InGaZnO4 (amorphous, low density, 5.24 g/cm³), 10 O atoms (those within 4 Å of the defect) at an O vacancy holding one H (charge +1; as H on metal; the missing O was bonded to 2 Ga and 1 Zn; nearest metals Ga at 1.9 Å, Zn at 2.7 Å, Ga at 3.1 Å, Zn at 3.2 Å and Ga at 3.3 Å); r²SCAN (remark: not checked against measurements; a learned potential made the glass; without the cell's charged background, about 0.2 eV higher per unit of positive charge); mean O 1s ΔBE (initial state, same atoms, defective minus defect-free): 0.07 eV
a-InGaZnO (In:Ga:Zn = 4:2:3), 11 O atoms (those within 4 Å of the defect) at an O vacancy (charge 0; the missing O was bonded to 1 In, 1 Ga and 1 Zn; nearest metals Ga at 1.5 Å, In at 1.7 Å, Zn at 2.3 Å, In at 3.2 Å and Zn at 3.4 Å); r²SCAN (remark: not checked against measurements; a learned potential made the glass); mean O 1s ΔBE (initial state, same atoms, defective minus defect-free): 0.07 eV
amorphous In-Ga-Zn oxide (In:Ga:Zn = 4:1:1), 21 O atoms (those within 4 Å of the defect) at an O vacancy holding one H (charge -1; as H on metal; the missing O was bonded to 1 In and 2 Ga; nearest metals Zn at 1.7 Å, In at 1.8 Å, In at 2.3 Å, In at 2.4 Å and Ga at 3.5 Å); r²SCAN (remark: not checked against measurements; a learned potential made the glass; metals trap two of the electrons, and in HSE06 such forms are almost never as stable as charge +1; without the cell's charged background, about 0.2 eV higher per unit of positive charge); mean O 1s ΔBE (initial state, same atoms, defective minus defect-free): -0.05 eV
amorphous In-Ga-Zn oxide (In:Ga:Zn = 3:1:2), 11 O atoms (those within 4 Å of the defect) at interstitial H (charge -1; as H on metal; nearest metals In at 1.7 Å, Ga at 2.9 Å, In at 3.0 Å, In at 3.4 Å and In at 3.4 Å); r²SCAN (remark: not checked against measurements; a learned potential made the glass; usually not the lowest form at this charge; without the cell's charged background, about 0.2 eV higher per unit of positive charge); mean O 1s ΔBE (initial state, same atoms, defective minus defect-free): -0.03 eV